## silanol-terminated SiO2(101) in the α-cristobalite structure, α_OH = 4.9 OH/nm² (single silanols only), reaction O-H* + VOCl3 → O-VCl3(OH)* (addition across a double bond), cell cross-section 1.63 nm² parallel to the surface
r2SCAN+rVV10 results
Bader charge of the reacting V atom at the transition state: 2.14 e